{"formula": "Be2TlKCl6", "sg": "C2/c, no. 15", "xc": "r2SCAN+rVV10", "ΔE_hull [meV per atom]": 65, "cohesive energy [eV/atom]": 3.60, "density ρ [g/cc]": 2.89, "E_form (SOC) [eV/atom]": -1.686}
{"formula": "CoZrP", "sg": "Pnma, no. 62", "xc": "r2SCAN meta-GGA", "mean Zr Bader volume [Å³]": 12.8, "mean Co Bader volume [Å³]": 11.9, "mean P Bader volume [Å³]": 16.7}
{"formula": "Sn2NiTi8", "sg": "Cm, no. 8", "xc": "r2SCAN meta-GGA", "5p orbital population per Sn atom (occupied states)": 3.3, "occupied Sn 5p band centre relative to E_F [eV]": -3.13}
{"formula": "Au6Cu", "sg": "R-3m, no. 166", "xc": "r2SCAN meta-GGA", "reflectivity (450 nm) [%]": 52, "reflectivity (550 nm) [%]": 69, "reflectivity (633 nm) [%]": 82, "reflectivity (650 nm) [%]": 84}
{"formula": "Ca3Ce2NpN6", "sg": "C2/m", "xc": "r2SCAN shifted to the HSE06 gap", "refractive index n_b at 589 nm": 2.61, "589 nm index of refraction with vibration direction nearly normal to (001)": 2.43, "index of refraction at 589 nm along a principal axis tilted 4° from a": 2.65}
{"formula": "Sr2Ir12Si7", "sg": "P-6", "xc": "r2SCAN meta-GGA", "nearest-neighbour Ir–Si distance [Å]": 2.28, "nearest-neighbour Sr–Si distance [Å]": 3.06}
{"formula": "PuYRbBr6", "sg": "P-31c, no. 163", "xc": "r2SCAN+rVV10 shifted to the HSE06 gap", "calculated excess of the optical onset over the energy gap [eV]": 0.04, "direct absorption onset at α = 10 μm⁻¹ [eV]": 1.77, "direct absorption coefficient at 589 nm [per μm]": 2.6, "η_max of an ideal 0.5 μm thick solar cell (direct transitions only) [%]": 25.9}
{"formula": "Pd9NiTi2", "sg": "P4/mmm, no. 123", "xc": "r2SCAN meta-GGA", "net magnetic moment μ [μB/atom]": 0.00}
{"formula": "Mn3B7O13Cl", "sg": "F-43c, no. 219", "xc": "r2SCAN+U", "maximum integrated spin magnetization within an atomic sphere [μ_B]": 4.21, "average spin splitting within 1 eV below the valence band maximum [eV]": 0.002, "average spin splitting in the lowest 1 eV of unoccupied states [eV]": 0.00, "min E(other magnetic orders) − min E(altermagnetic orders) [meV per magnetic atom]": 1.6}
{"formula": "BaCoSiO4", "sg": "P63", "xc": "r2SCAN+U", "5p orbital population per Ba atom (occupied states)": 5.9, "centroid of the occupied Ba 5p PDOS (E_VBM = 0) [eV]": -11.21, "3d orbital population per Co atom (occupied states)": 7.2, "centroid of the occupied Co 3d PDOS (E_VBM = 0) [eV]": -2.45, "3p orbital population per Si atom (occupied states)": 0.9, "centroid of the occupied Si 3p PDOS (E_VBM = 0) [eV]": -4.50}
{"formula": "Y6C2S", "sg": "C2/m, no. 12", "xc": "r2SCAN meta-GGA", "volume per atom [Å^3/atom]": 24.1}
{"formula": "HgNaK2F6", "sg": "P2_1/c, no. 14", "xc": "r2SCAN meta-GGA", "hole effective density of states (Nv) at room temperature [cm⁻³]": 7.7e+20, "splitting between the top valence band and the next same-spin band [eV]": 0.00, "depth of the opposite-spin valence-band top below the VBM [eV]": 0.23}
{"formula": "NiGd2BaO5", "sg": "Immm, no. 71", "xc": "r2SCAN+U shifted to the HSE06 gap", "refractive index n (λ → ∞)": 2.06, "high-frequency dielectric constant": 4.26, "589 nm refractive index": 2.11, "long-wavelength Δn": 0.039, "birefringence value (Δn) at λ = 589 nm": 0.044, "Abbe value": 33}
{"formula": "Pd8Bi2As", "sg": "P4/mmm", "xc": "r2SCAN meta-GGA", "nearest-neighbour Pd–As distance [Å]": 2.51, "distance between nearest palladium atoms [Å]": 2.88, "nearest-neighbour Pd–Bi distance [Å]": 2.90}
{"formula": "WV8Hf3", "sg": "P3m1, no. 156", "xc": "r2SCAN meta-GGA", "5d orbital population per Hf atom (occupied states)": 3.2, "occupied Hf 5d band centre relative to E_F [eV]": -1.31, "3d orbital population per V atom (occupied states)": 4.0, "occupied V 3d band centre relative to E_F [eV]": -1.13, "5d orbital population per W atom (occupied states)": 5.0, "occupied W 5d band centre relative to E_F [eV]": -1.63}
{"formula": "Sn3AlPd4Sr2", "sg": "P-4m2, no. 115", "xc": "r2SCAN meta-GGA", "volume-normalized absorption cross section of a small nanosphere in water (400–700 nm) [μm²/μm³]": 37, "volume-normalized absorption cross section of a small nanosphere in water (700–1350 nm) [μm²/μm³]": 5.4}
{"formula": "Sn2ZnLa", "sg": "P4/nmm, no. 129", "xc": "r2SCAN meta-GGA", "interband ε_2 at 3 eV": 19, "interband ε_2 at 5 eV": 7.0}
{"formula": "TaPuO6", "sg": "C2/m, no. 12", "xc": "r2SCAN shifted to the HSE06 gap", "refractive index at 589 nm nearly parallel to a*": 2.94, "refractive index (589 nm, 3° from c)": 2.99, "refractive index n_b at 589 nm": 3.03}
{"formula": "CdCu2GeSe3S", "sg": "Cm, no. 8", "xc": "r2SCAN meta-GGA", "electric field gradient V_zz at Cu [×10²¹ V/m²]": -1.49, "Cu-site field-gradient asymmetry parameter": 0.35, "abs(C_Q) for Cu [MHz]": 7.91, "maximum copper nuclear quadrupole resonance (NQR) frequency [MHz]": 4.04, "electric field gradient V_zz at Cd [×10²¹ V/m²]": 4.45, "Cd-site field-gradient asymmetry parameter": 0.05}
{"formula": "Y2InPb3", "sg": "Cmmm", "xc": "r2SCAN meta-GGA", "nearest-neighbour In–Pb distance [Å]": 3.24, "distance between nearest lead atoms [Å]": 3.25, "nearest-neighbour Y–Pb distance [Å]": 3.25}
{"formula": "RuCaLi2Cl8", "sg": "P-1, no. 2", "case": "99Ru Mössbauer spectrum", "xc": "r2SCAN+rVV10", "isomer shift (IS) at the Ru site relative to Ru metal [mm/s]": -0.40, "quadrupole coupling eQV_zz at the Ru site [mm/s]": 1.18, "electric field gradient V_zz at Ru [×10²¹ V/m²]": 15.3, "Ru-site field-gradient asymmetry parameter": 0.49}
{"formula": "Sc4Ta2Ga3C3", "sg": "C2/c", "xc": "r2SCAN meta-GGA", "electric field gradient V_zz at Ta [×10²¹ V/m²]": 6.80, "Ta-site field-gradient asymmetry parameter": 0.03, "abs(C_Q) for Ta [MHz]": 522, "maximum tantalum nuclear quadrupole resonance (NQR) frequency [MHz]": 112}
{"formula": "WVCa2O6", "sg": "I4/m, no. 87", "xc": "r2SCAN+U", "in-plane (ab) hole effective mass [mₑ]": 2.1, "c-axis hole effective mass [mₑ]": 46}
{"formula": "Pt2LaGe3", "sg": "I4/mmm, no. 139", "xc": "r2SCAN meta-GGA", "formation energy from the elements [eV/atom]": -0.80}
{"formula": "PtCa2Si3", "sg": "Fmmm, no. 69", "xc": "r2SCAN meta-GGA", "interband ε_2 at 0.5 eV": 44, "interband ε_2 at 0.75 eV": 33, "interband ε_2 at 1 eV": 13, "interband ε_2 at 1.25 eV": 7.9, "interband ε_2 at 1.5 eV": 8.1, "interband ε_2 at 2 eV": 11}
{"formula": "Y5Pd4Al", "sg": "P4/mmm", "xc": "r2SCAN meta-GGA", "4d orbital population per Y atom (occupied states)": 2.0, "occupied Y 4d band centre relative to E_F [eV]": -2.32, "4d orbital population per Pd atom (occupied states)": 9.3, "occupied Pd 4d band centre relative to E_F [eV]": -3.38, "3p orbital population per Al atom (occupied states)": 2.3, "occupied Al 3p band centre relative to E_F [eV]": -1.95}
{"formula": "BaAu3In4", "sg": "P4/mmm", "xc": "r2SCAN meta-GGA", "reflectivity (450 nm) [%]": 60, "reflectivity (550 nm) [%]": 64, "reflectivity (633 nm) [%]": 70, "reflectivity (650 nm) [%]": 70}
{"formula": "MoO(P2O7)", "sg": "P21/c", "xc": "r2SCAN meta-GGA", "mean Bader charge on molybdenum atoms [e]": 2.92, "mean Bader charge on phosphorus atoms [e]": 3.88, "mean Bader charge on oxygen atoms [e]": -1.33}
{"formula": "Co6TiP4", "sg": "P-6m2, no. 187", "xc": "r2SCAN meta-GGA", "plasma frequency [eV]": 1.59, "root mean square (RMS) electron velocity on the Fermi surface [×10⁵ m/s]": 1.84, "ρ·λ [×10⁻¹⁶ Ω m²]": 39.3, "ω_p,min [eV]": 1.43, "largest intraband plasma frequency [eV]": 1.88, "ρ × λ (best axis) [×10⁻¹⁶ Ω m²]": 26.6}
{"formula": "C26H36N4O8Zn", "sg": "P-1, no. 2", "xc": "r2SCAN+rVV10", "electron effective mass parallel to the layers [mₑ]": 18, "electron density-of-states effective mass [mₑ]": 10, "electron effective density of states (Nc) at room temperature [cm⁻³]": 8.5e+20, "energy separation to the next conduction band [eV]": 0.28, "m_h [mₑ]": 3.3, "in-plane hole effective mass [mₑ]": 2.5}
{"formula": "Ir4ScLa", "sg": "F-43m, no. 216", "xc": "r2SCAN meta-GGA", "remark": "metallic, and in good metals electrons carry most of the heat", "bulk/shear modulus ratio": 3.34, "speed of longitudinal sound waves [km s⁻¹]": 4.41, "S-wave velocity V_S [km s⁻¹]": 2.04, "Debye-averaged speed of sound [km s⁻¹]": 2.30, "T_Debye [K]": 262, "minimum lattice thermal conductivity κ_min [W/(m K)]": 0.69}
{"formula": "C18H14ClF3O2", "sg": "P2_1, no. 4", "xc": "r2SCAN+rVV10", "energy separation between the two highest valence bands [eV]": 0.05}